DFT results

Sc$_4$ZrRu$_5$ (space group P4/mmm, no. 123), (101) surface, 12.5 Å thick layer | r2SCAN+rVV10 | calculated energy gap 0.00 eV
In$_3$Ga$_3$STe$_5$, two-dimensional crystal | r²SCAN | calculated largest energy gap near the Fermi level 1.503 eV | calculated occupied-unoccupied gap 1.503 eV